DD-PBE0 on HSE06 geometries gives the (Ca_{Hf}–N_{O}) defect complex in monoclinic HfO₂ (space group P2₁/c) (charge 0, spin 1/2, on the O site with 3 Hf at a mean 2.08 Å, about C1 symmetry, nucleus: Hf with 7 O at 2.07 to 2.24 Å and 1 N at 2.28 Å, 2.28 Å from the atom with the most spin) (remark: the isotropic part lacks core polarization) an isotropic ¹⁷⁷Hf hyperfine coupling a of -9.13 MHz and an axial ¹⁷⁷Hf hyperfine coupling b (A∥ = a + 2b) of -0.37 MHz.
DD-PBE0 on HSE06 geometries predicts that F on O's site next to a vacancy of O in HfSiO4 (space group I41/amd) (charge -2, spin 1/2, about Cs symmetry, nucleus: Hf with 7 O at 2.20 to 2.72 Å and 1 Si at 2.51 Å, with the most spin) (remark: hardly checked against measurements for such a metal; the orbital term is left out, and may be large; the isotropic part lacks core polarization) has an isotropic ¹⁷⁷Hf hyperfine coupling a of -50.8 MHz and an axial ¹⁷⁷Hf hyperfine coupling b (A∥ = a + 2b) of -11.8 MHz.
PBEsol on HSE06 geometries gives F on O's site next to Sr on Hf's site in HfZrO4 (space group Pc) (polar orthorhombic phase, Hf and Zr in alternate (001) planes, charge 0, spin 1/2, on the O site with 2 Hf and 1 Zr at a mean 2.11 Å, about C1 symmetry, nucleus: Hf with 7 O at 2.09 to 2.19 Å, 2.12 Å from the atom with the most spin) (remark: this charge is never the stable one; the defect's images may have set the spin's place; the isotropic part lacks core polarization) an isotropic ¹⁷⁷Hf hyperfine coupling a of -12.9 MHz and an axial ¹⁷⁷Hf hyperfine coupling b (A∥ = a + 2b) of -0.33 MHz.